First-principles data

Within HSE06, HfSn3C4 (P-43m, no. 215) (remark: doubtful: it includes the strain energy of another functional's geometry) is found to have a formation energy referenced to the F-43m phases of HfC and SnC of 50.25 meV per atom.